PdPt3Te7Se in P1
functional: DFT (PBEsol)
cell volume per atom: 23.2 Å³ per atom

Sc2Ir3Zn in P-3m1
functional: DFT (PBEsol)
lowest Γ-point phonon frequency excluding acoustic modes (imaginary reported as negative): 113.7 cm^-1

Fe7Co2 in P-3m1, (0001) surface, 7.3 Å slab
functional: HSE06 hybrid DFT
remark: doubtful: the cells may be in different spin or electronic states, so their differences needn't come from the stated change
workfunction: 3.73 eV

VMoRu in P4/nmm
functional: PET-OMat-S (machine-learned potential)
cell volume per atom: 14.4 Å³ per atom

MgNi2Al in Fm-3m
functional: r2SCAN meta-GGA
near-Fermi-level density of states (DOS, window half-width ≈ 0.4 eV): 0.547 states/eV per atom

AgAlSe2 in P42/m, (101) surface, 17.2 Å slab
functional: HSEsol
E_vac − E_VBM: 6.57 eV

Rb2AsOF5 in I4mm
functional: r2SCAN+D3(BJ)
ΔHf: -2.57 eV per atom

Ti6O in Cmmm, (010) surface, 8.1 Å slab
functional: r2SCAN meta-GGA
surface energy per unit area: 2.73 J/m²

Y2Pt9Ag in P4/mmm, neutral Y vacancy (V_Y), 24-atom supercell, elemental reference states
functional: BEEF-vdW
remark: doubtful: it includes the strain energy of another functional's geometry
energy of formation: 4.89 eV

Cs2ZrBr5I in I4mm, neutral I vacancy (V_I), 36-atom supercell, elemental reference states
functional: HSE06 hybrid DFT
remark: doubtful: it includes the strain energy of another functional's geometry
energy of formation: 2.45 eV

Ga4Al3N7 in Cm
functional: GW (G₀W₀@r2SCAN)
calculated largest Eg near the Fermi energy: 4.274 eV
calculated E_LUMO − E_HOMO: 4.274 eV

Cs3RbKNaAs2 in P3m1
functional: MS1
remark: doubtful: it includes the strain energy of another functional's geometry
ΔHf: -0.32 eV per atom

InAl2P3 in P3m1, neutral P vacancy (V_P) (site 4 of 6), 48-atom simulation cell
functional: r2SCAN+D3(BJ)
remark: doubtful: the moment doesn't fit the electron count, so bands are partly filled on this k-mesh
M_tot per cell: 0.556 μB
maximum site-projected spin moment: 0.052 μB

Ag5Al in P-62m, (10-10) surface, 12.8 Å slab
functional: DFT (PBEsol)
workfunction: 4.36 eV

W3Mo in P4/nmm, (100) surface, 9.4 Å film
functional: r2SCAN+SOC
near-Fermi-level density of states (DOS, window half-width ≈ 0.2 eV): 0.993 states/eV per atom

Ba2SrCaS4 in P2/m
functional: HSE06 hybrid DFT
calculated largest Eg near the Fermi energy: 3.115 eV
calculated E_LUMO − E_HOMO: 3.115 eV

Sr4O3 in P-43m
functional: AM05
ΔHf: -2.28 eV per atom

Zr4Co7Ge6 in Im-3m, Ni-on-Co substitution (Ni_Co) (6-fold site), site fraction 1/14
functional: r2SCAN meta-GGA
lattice constant a: 7.837 Å
average nearest-neighbor distance at the 6-coordinate dopant site: 2.526 Å
relative change in volume per atom: 0.446 %

Bi2O2S in Pnnm, (001) surface, 7.6 Å slab
functional: vdW-DF3-opt1
remark: doubtful: it includes the strain energy of another functional's geometry
surface energy per unit area: 0.73 J/m²

Pt2Ga2Al in P-3m1, (0001) surface, 10.3 Å slab
functional: MS-PBEl
near-Fermi-level density of states (DOS, window half-width ≈ 0.2 eV): 0.208 states/eV per atom

wolframite-type NiMoO4 in P2/c, Ca substituting for Mo, 12.5% Ca
functional: PBEsol+U
remark: not the ground state
M_tot per cell: 12 μB
maximum site-projected spin moment: 1.780 μB

La5Pb3Se in P63/mcm, neutral Pb vacancy, 36-atom cell
functional: HSE06 hybrid DFT
near-Fermi-level density of states (DOS, window half-width ≈ 0.4 eV): 0.656 states/eV per atom

SrTa2O6 in P4/mmm, neutral Sr self-interstitial (Sr_i), 36-atom supercell, elemental reference states
functional: HSE06 hybrid DFT
remark: doubtful: it includes the strain energy of another functional's geometry
energy of formation: -1.97 eV

Ta3Si in I-4, (110) surface, 14.4 Å slab
functional: DFT (PBEsol)
near-Fermi-level density of states (DOS, window half-width ≈ 0.2 eV): 0.756 states/eV per atom